DFT results

[DFT (LDA)] Al4TeSe2S, 2D sheet (remark: doubtful): IP = 5.7 eV
[optB88-vdW] Bi2InSbTe6, 2D sheet, +0.5% in-plane biaxial strain (remark: doubtful): IP = 5.3 eV
[DFT-PBE] Mg2SnBr6 (magnesium tin bromide), 2D sheet, -1.6% in-plane biaxial strain: IP = 6.3 eV
[MS2] PtSSe, sheet, -1% biaxial strain in its plane (remark: doubtful): IP = 6.5 eV
[DFT (LDA)] GeS, 2D sheet, ΔL/L_0 = +2.4% along the in-plane direction orthogonal to a shortest lattice vector, other dimensions clamped: IP = 4.9 eV
[DFT-PBE] Hf3Se5S, 2D sheet, +2.4% in-plane biaxial strain: IP = 5.9 eV
[DFT-PBEsol] Tl2O (thallium oxide), 2D sheet: IP = 4.9 eV
[DFT-r2SCAN] SnO (tin oxide), 2D sheet, +4% in-plane biaxial strain: IP = 5.5 eV
[DFT (LDA)] Hf3Se5Te, sheet, -1.6% uniaxial strain along a shortest lattice vector: IP = 5.4 eV
[PBE+D4] CaZnCl4, sheet, +0.75% biaxial strain in its plane: IP = 8.1 eV
[rSCAN] YCl3, sheet: IP = 8.8 eV
[DFT-HSE06] AgBiCl4 (silver bismuth chloride), 2D sheet: IP = 7.2 eV